DFT results

When orthorhombic Ca3PdZn2 in Pnma is calculated with Meep, on r2SCAN, the extinction ratio of the wire grid at 248 nm is 10.8 dB and the transmittance of the wire-grid polariser at a wavelength of 248 nm is 36 %.
We ran r2SCAN on Zn5In2S8 in P2 and found that its shear modulus is 28 GPa and its E is 72 GPa.
We ran r2SCAN on orthorhombic Tm3Ru in Pnma and found that its bulk modulus is 70 GPa.
When orthorhombic Cu2ZnIn2S5 in C222 (element: S) is calculated with BSE on r2SCAN, the redshift of the first sulfur K-edge peak from the conduction band onset by the Bethe-Salpeter equation is -0.5 eV and the X-ray linear dichroism (XLD) at the sulfur K edge is 0.11 Mb.
We ran r2SCAN on tetragonal ScRu2P2 in I4/mmm and found that its density is 7.00 g cm⁻³, its energy above the convex hull of competing phases is -10 meV/atom, its cohesive energy (E_coh) is 5.72 eV per atom and its DOS(E_F) is 0.36 per eV per atom.
When cubic TiAs in Fm-3m is calculated with r2SCAN, the maximum local moment m_max is 0.39 μ_B, the spontaneous magnetization is 0.00 T, the magnitude of the spin polarisation P at the Fermi energy is 0.00 % and the energy gain of the FM state over the most stable alternative spin configuration is -7 meV per magnetic atom.
We ran r2SCAN, with HSE06's ε∞ on rhombohedral BiFeO3 in R3c and found that its largest g_33 over all crystal orientations is 133.7 mV m/N, its maximum thickness-extensional electromechanical coupling k_t² is 37.3 %, its max. thickness-shear k² is 65.4 % and its maximum energy harvesting figure of merit e31,f²/ε is 65.5 GPa.
When orthorhombic Y2Se in Cmcm is calculated with r2SCAN, the density is 5.09 g cm⁻³, the energy above the convex hull of competing phases is 17 meV/atom, the cohesive energy (E_coh) is 4.92 eV per atom and the DOS(E_F) is 0.68 per eV per atom.